r2SCAN run on Zr12TlInC6Te4 [P-6] finished: magnetic moment per atom = 0.00 μ_B/atom
HSE06 run on BaLa2O4 [P1, triclinic] finished: magnetic moment per atom = 0.00 μ_B/atom